According to LC-ωPBE-D3(BJ)/SMD//B3LYP-D4, the aqueous cleavage of the Si-C bond of Si(OH)3-CH(SiH3)2 (a cluster model of SiC or SiCO) by F⁻ (3 further explicit waters, etchant at 1 mol/L, associative path) (remark: this method missed its lab check) has a Gibbs free energy barrier at 25 °C (largest rise from the reactants or any preceding minimum) of 126.4 kJ/mol and a log10 of the Eyring rate constant per bond (s⁻¹) at 25 °C and 1 M etchant of -9.3.
According to PBE0-D3(BJ)/SMD//B3LYP-D4, H3PO4 attack on a Zr(OH)3-OZr(OH)3 cluster representing ZrO2 with Zr–O bond rupture in aqueous medium (alternative path (not the lowest found) with the incoming ligand adding to the metal first, 3 extra explicit waters, 1 M etchant) (remark: this method missed its lab check; rough, as a constrained structure stands in for a saddle; the metal has fewer neighbors than in many solids, so may react far more easily than its film; the metal may hold too few waters; ωB97M-V's barriers on metals are below measured ones; forms with a further bridge, which can be much lower, were left out) has a Gibbs free energy barrier at 25 °C (largest rise from the reactants or any preceding minimum) of 56.8 kJ/mol.
At the ωB97M-V/SMD//B3LYP-D4 level, HF attack on a SiF3-OSiF3 cluster representing SiO2 with Si–O bond rupture in aqueous medium (3 additional explicit water molecules, 1 M etchant, associative pathway, not the lowest path found) (remark: this method missed its lab check; rough, as a constrained structure stands in for a saddle) shows a Gibbs free energy barrier at 25 °C (largest rise from the reactants or any preceding minimum) of 26.2 kJ/mol.
According to r²SCAN-D4/SMD//B3LYP-D4, the aqueous cleavage of the Si-N bond of Si(NH2)3-NHSiH3 (a cluster model of silicon nitride) by water (helped by NH4⁺) (associative pathway, 3 additional explicit waters, etchant concentration 1 mol/L) (remark: this method missed its lab check; probably overstates the barrier, as another protonated group would leave first; ωB97M-V's Si-N barriers are far below those from measured etch rates) has a Gibbs free energy barrier at 25 °C (largest rise from the reactants or any preceding minimum) of 39.1 kJ/mol and a log10 of the Eyring rate constant per bond (s⁻¹) at 25 °C and 1 M etchant of 5.9.
According to PBE0-D3(BJ)/SMD//B3LYP-D4, the aqueous cleavage of the Si-F bond of Si(SiH3)3-F (a cluster model of silicon after a halogen's etch) by water (helped by NH4⁺) (3 additional explicit water molecules, 1 M etchant, associative pathway, not the lowest path found) (remark: this method missed its lab check) has a Gibbs free energy barrier at 25 °C (largest rise from the reactants or any preceding minimum) of 81.4 kJ/mol.
According to PBE0-D3(BJ)/SMD//B3LYP-D4, the rupture of the Si–Si bond in Si(SiH3)(OH)2-SiH3 (a cluster representing silicon) by hydrolysis in aqueous medium with HF as promoter (adduct-free direct pathway, 1 M etchant, 3 added explicit waters) (remark: this method missed its lab check) has a Gibbs free energy barrier at 25 °C (largest rise from the reactants or any preceding minimum) of 95.5 kJ/mol and a log10 of the Eyring rate constant per bond (s⁻¹) at 25 °C and 1 M etchant of -3.9.
At the r²SCAN-D4/SMD//B3LYP-D4 level, the reaction of H2F3⁻(aq) with the low-k SiOCH model cluster Si(CH3)3-OSiH3 that cleaves the Si–O bond (adduct-free direct pathway, 1 M etchant, 3 added explicit waters) (remark: this method missed its lab check) shows a Gibbs free energy barrier at 25 °C (largest rise from the reactants or any preceding minimum) of 80.4 kJ/mol and a log10 of the Eyring rate constant per bond (s⁻¹) at 25 °C and 1 M etchant of -1.3.
At the LC-ωPBE-D3(BJ)/SMD//B3LYP-D4 level, the aqueous cleavage of the Hf-O bond of Hf(OH)3-OAl(OH)2(H2O) (a cluster model of doped or mixed HfO2) by HF2⁻ (alternative path (not the lowest found) with the incoming ligand adding to the metal first, 3 extra explicit waters, 1 M etchant) (remark: this method missed its lab check; the metal has fewer neighbors than in many solids, so may react far more easily than its film; the metal may hold too few waters; ωB97M-V's barriers on metals are below measured ones; forms with a further bridge, which can be much lower, were left out) shows a Gibbs free energy barrier at 25 °C (largest rise from the reactants or any preceding minimum) of 66.4 kJ/mol.
At the r²SCAN-D4/SMD//B3LYP-D4 level, Ge–Si bond cleavage in GeHF2-SiH3 (a cluster model of SiGe) by F⁻ in aqueous solution (3 additional explicit water molecules, 1 M etchant, associative pathway, not the lowest path found) (remark: this method missed its lab check; rough, as a constrained structure stands in for a saddle; ωB97M-V's barriers for Ge and SiGe are far above those from measured etch rates) shows a Gibbs free energy barrier at 25 °C (largest rise from the reactants or any preceding minimum) of 135.8 kJ/mol.
According to ωB97M-V/SMD//B3LYP-D4, the aqueous cleavage of the Mo-O bond of MoO2(OH)-OMoO2OH (a cluster model of MoO3) by Cl⁻ (3 further explicit waters, etchant at 1 mol/L, a path on which the metal first binds the new group) (remark: this method missed its lab check; the metal has fewer neighbors than in many solids, so may react far more easily than its film; the metal may hold too few waters; ωB97M-V's barriers on metals are below measured ones; forms with a further bridge, which can be much lower, were left out) has a Gibbs free energy barrier at 25 °C (largest rise from the reactants or any preceding minimum) of 33.1 kJ/mol and a log10 of the Eyring rate constant per bond (s⁻¹) at 25 °C and 1 M etchant of 7.0.
According to LC-ωPBE-D3(BJ)/SMD//B3LYP-D4, hydrolysis of the B–O bond in the B2O3 cluster model B(OH)2-OB(OH)2 by H2O in aqueous solution (alternative associative route rather than the lowest found, in neat water with 3 additional explicit waters) (remark: this method missed its lab check) has a Gibbs free energy barrier at 25 °C (largest rise from the reactants or any preceding minimum) of 44.7 kJ/mol.
According to PBE0-D3(BJ)/SMD//B3LYP-D4, the wet-etch step in which HF and H3O⁺ in water jointly break the Si-O bond of the SiO2 cluster model Si(OSiH3)(OH)2-OH (extra explicit H2O: 3, etchant: 1 mol/L, preassociated, mechanism: associative, path: alternative to lowest found) (remark: this method missed its lab check) has a Gibbs free energy barrier at 25 °C (largest rise from the reactants or any preceding minimum) of 70.6 kJ/mol.
According to PBE0-D3(BJ)/SMD//B3LYP-D4, Si–N bond cleavage by aqueous OH⁻ in the silicon nitride cluster model Si(OH)3-NHSiF3 (associative pathway, 3 additional explicit waters, etchant concentration 1 mol/L) (remark: this method missed its lab check; a lower path may exist; ωB97M-V's Si-N barriers are far below those from measured etch rates) has a Gibbs free energy barrier at 25 °C (largest rise from the reactants or any preceding minimum) of 88.4 kJ/mol and a log10 of the Eyring rate constant per bond (s⁻¹) at 25 °C and 1 M etchant of -2.7.
At the DLPNO-CCSD(T)/CBS//B3LYP-D4 plus ωB97M-V/SMD solvation level, H3O⁺-promoted hydrolysis of the B-F bond of [B(OH)F2-F]⁻ in water (reactants plus 3 explicit H2O, etchant conc. 1 M, dissociative mechanism) (remark: this method missed its lab check; rough, as its top isn't a saddle) shows a Gibbs free energy barrier at 25 °C (largest rise from the reactants or any preceding minimum) of 72.6 kJ/mol and a log10 of the Eyring rate constant per bond (s⁻¹) at 25 °C and 1 M etchant of 0.1.
According to PBE0-D3(BJ)/SMD//B3LYP-D4, the splitting of the Si–N linkage of Si(NHSiH3)2F-NHSiH3 (a molecular model of silicon nitride) by a pair of HF molecules in aqueous media (extra explicit H2O: 3, etchant: 1 mol/L, preassociated, mechanism: associative, path: alternative to lowest found) (remark: this method missed its lab check; ωB97M-V's Si-N barriers are far below those from measured etch rates) has a Gibbs free energy barrier at 25 °C (largest rise from the reactants or any preceding minimum) of 50.3 kJ/mol.
At the LC-ωPBE-D3(BJ)/SMD//B3LYP-D4 level, the aqueous cleavage of the Ge-H bond of GeH(GeH3)2-H (a cluster model of germanium) by water (helped by H3PO4) (adduct-free direct pathway, 1 M etchant, 3 added explicit waters) (remark: this method missed its lab check; ωB97M-V's barriers for Ge and SiGe are far above those from measured etch rates) shows a Gibbs free energy barrier at 25 °C (largest rise from the reactants or any preceding minimum) of 157.9 kJ/mol and a log10 of the Eyring rate constant per bond (s⁻¹) at 25 °C and 1 M etchant of -14.9.
According to r²SCAN-D4/SMD//B3LYP-D4, the Si-N bond-breaking step for H-rich SiN_x:H or polysilazane (cluster model SiH3-NHSiH3) reacting with the HF/H3O⁺ pair in water (extra explicit H2O: 3, etchant: 1 mol/L, preassociated, mechanism: associative, path: alternative to lowest found) (remark: this method missed its lab check; rough, as a constrained structure stands in for a saddle; ωB97M-V's Si-N barriers are far below those from measured etch rates) has a Gibbs free energy barrier at 25 °C (largest rise from the reactants or any preceding minimum) of 38.5 kJ/mol.
According to DLPNO-CCSD(T)/CBS//B3LYP-D4 plus ωB97M-V/SMD solvation, the aqueous cleavage of the Si-O bond of SiF3-OSi(OH)3 (a cluster model of SiO2) by water (3 further explicit waters, in pure water, associative path) (remark: this method missed its lab check) has a Gibbs free energy barrier at 25 °C (largest rise from the reactants or any preceding minimum) of 42.0 kJ/mol and a decadic logarithm of the Eyring–Polanyi rate per bond in s⁻¹ at 25 °C in neat water of 5.4.
At the r²SCAN-D4/SMD//B3LYP-D4 level, Ge–Ge bond scission in the Ge model cluster GeH2F–GeH3 by F⁻(aq) (adduct-free direct pathway, 1 M etchant, 3 added explicit waters) (remark: this method missed its lab check; ωB97M-V's barriers for Ge and SiGe are far above those from measured etch rates) shows a Gibbs free energy barrier at 25 °C (largest rise from the reactants or any preceding minimum) of 122.9 kJ/mol and a log10 of the Eyring rate constant per bond (s⁻¹) at 25 °C and 1 M etchant of -8.7.
According to r²SCAN-D4/SMD//B3LYP-D4, the aqueous cleavage of the Ge-O bond of GeH2(GeH3)-OH (a cluster model of germanium) by HF2⁻ (3 additional explicit water molecules, 1 M etchant, associative pathway, not the lowest path found) (remark: this method missed its lab check; rough, as a constrained structure stands in for a saddle) has a Gibbs free energy barrier at 25 °C (largest rise from the reactants or any preceding minimum) of 57.4 kJ/mol.
At the ωB97M-V/C-PCM//B3LYP-D4 level, the aqueous cleavage of the Si-O bond of Si(OSiH3)F2-OSiH3 (a cluster model of SiO2) by NH3 (3 further explicit waters, etchant at 1 mol/L, associative path) (remark: this method missed its lab check) shows a free energy of activation ΔG_act (25 °C, max. rise from reactants or any prior minimum, even off-path) of 71.6 kJ/mol and a log10 of the Eyring rate constant per bond (s⁻¹) at 25 °C and 1 M etchant of 0.3.
According to ωB97M-V/SMD//B3LYP-D4, Ga–As bond cleavage in GaCl2(H2O)-AsH2 (a cluster model of GaAs) by OH⁻ in aqueous solution (3 further explicit waters, etchant at 1 mol/L, an alternative to the lowest path found, hydrolysis) (remark: this method missed its lab check; the metal has fewer neighbors than in many solids, so may react far more easily than its film; the metal may hold too few waters; ωB97M-V's barriers on metals are below measured ones) has a Gibbs free energy barrier at 25 °C (largest rise from the reactants or any preceding minimum) of 128.9 kJ/mol.
According to ωB97M-V/C-PCM//B3LYP-D4, NH2OH-induced Si-O bond rupture in the Si(OSiH3)3-OH cluster model of SiO2 in aqueous media with the reagent's O as the donor atom (associative pathway, 3 additional explicit waters, etchant concentration 1 mol/L) (remark: this method missed its lab check) has a Gibbs free energy barrier at 25 °C (largest rise from the reactants or any preceding minimum) of 82.0 kJ/mol and a log10 of the Eyring rate constant per bond (s⁻¹) at 25 °C and 1 M etchant of -1.6.
According to DLPNO-CCSD(T)/CBS//B3LYP-D4 plus ωB97M-V/SMD solvation, HF-assisted water attack on Si(SiH3)3–Br (molecular model of halogen-etched silicon) with Si–Br bond rupture in aqueous solution (associative pathway, 3 additional explicit waters, etchant concentration 1 mol/L) (remark: this method missed its lab check; rough, as its top isn't a saddle) has a free energy of activation ΔG_act (25 °C, max. rise from reactants or any prior minimum, even off-path) of 42.9 kJ/mol and a log10 of the Eyring rate constant per bond (s⁻¹) at 25 °C and 1 M etchant of 5.3.
According to PBE0-D3(BJ)/SMD//B3LYP-D4, F⁻-mediated hydrolysis of the Si–O linkage in the SiO2 model compound Si(OH)2F-OSiH3 under aqueous conditions (associative pathway, 3 additional explicit waters, etchant concentration 1 mol/L) (remark: this method missed its lab check) has a Gibbs free energy barrier at 25 °C (largest rise from the reactants or any preceding minimum) of 48.5 kJ/mol and a log10 of the Eyring rate constant per bond (s⁻¹) at 25 °C and 1 M etchant of 4.3.
According to LC-ωPBE-D3(BJ)/SMD//B3LYP-D4, acid hydrolysis of the Si–O bond in the SiO2 cluster model Si(OSiH3)(OH)2-OSiH3 by aqueous H3O⁺ (microsolvated by 3 additional waters, etchant at 1 mol L⁻¹, second alternative to the lowest-energy path found, associative mechanism) (remark: this method missed its lab check; probably too high, as the hydronium must stay beside the bond) has a Gibbs free energy barrier at 25 °C (largest rise from the reactants or any preceding minimum) of 98.2 kJ/mol.
According to LC-ωPBE-D3(BJ)/SMD//B3LYP-D4, Si–Si bond oxidation in SiH2(OH)-SiH2F (Si cluster model) by aqueous HO2⁻ (reactants plus 3 explicit H2O, etchant conc. 1 M, multistep oxidative route) (remark: this method missed its lab check) has a Gibbs free energy barrier at 25 °C (largest rise from the reactants or any preceding minimum) of 44.3 kJ/mol and a log10 of the Eyring rate constant per bond (s⁻¹) at 25 °C and 1 M etchant of 5.0.
At the LC-ωPBE-D3(BJ)/SMD//B3LYP-D4 level, HF attack on a SiH2(GeH3)-GeH3 cluster representing SiGe with Si–Ge bond rupture in aqueous medium (associative pathway, 3 additional explicit waters, etchant concentration 1 mol/L) (remark: this method missed its lab check; ωB97M-V's barriers for Ge and SiGe are far above those from measured etch rates) shows a Gibbs free energy barrier at 25 °C (largest rise from the reactants or any preceding minimum) of 104.0 kJ/mol and a log10 of the Eyring rate constant per bond (s⁻¹) at 25 °C and 1 M etchant of -5.4.
At the DLPNO-CCSD(T)/CBS//B3LYP-D4 plus ωB97M-V/SMD solvation level, Si–N bond cleavage by aqueous OH⁻ in the silicon nitride cluster model SiF3-NH2 (associative pathway, 3 additional explicit waters, etchant concentration 1 mol/L) (remark: this method missed its lab check; ωB97M-V's Si-N barriers are far below those from measured etch rates) shows a Gibbs free energy barrier at 25 °C (largest rise from the reactants or any preceding minimum) of 43.1 kJ/mol and a log10 of the Eyring rate constant per bond (s⁻¹) at 25 °C and 1 M etchant of 5.2.
At the ωB97M-V/SMD//B3LYP-D4 level, the aqueous cleavage of the Ta-O bond of TaO(OH)2-OTaO(OH)2 (a cluster model of Ta2O5) by HF (3 further explicit waters, etchant at 1 mol/L, an alternative to the lowest path found, a path on which the metal first binds the new group) (remark: this method missed its lab check; the metal has fewer neighbors than in many solids, so may react far more easily than its film; the metal may hold too few waters; ωB97M-V's barriers on metals are below measured ones; forms with a further bridge, which can be much lower, were left out) shows a Gibbs free energy barrier at 25 °C (largest rise from the reactants or any preceding minimum) of 98.6 kJ/mol.
According to PBE0-D3(BJ)/SMD//B3LYP-D4, Si–O bond cleavage in Si(OH)3-OSi(OH)3 (a cluster model of SiO2) by H2F3⁻ in aqueous solution (associative pathway, 3 additional explicit waters, etchant concentration 1 mol/L) (remark: this method missed its lab check) has a Gibbs free energy barrier at 25 °C (largest rise from the reactants or any preceding minimum) of 41.7 kJ/mol and a log10 of the Eyring rate constant per bond (s⁻¹) at 25 °C and 1 M etchant of 5.5.
At the LC-ωPBE-D3(BJ)/SMD//B3LYP-D4 level, the aqueous cleavage of the Si-O bond of Si(OH)-O at a corner of the prism Si6O9, on the edge between its two triangles, whose other corners bear H (a cluster model of SiO2) by water (helped by H3PO4) (3 further explicit waters, etchant at 1 mol/L, associative path) (remark: this method missed its lab check) shows a Gibbs free energy barrier at 25 °C (largest rise from the reactants or any preceding minimum) of 97.2 kJ/mol and a log10 of the Eyring rate constant per bond (s⁻¹) at 25 °C and 1 M etchant of -4.2.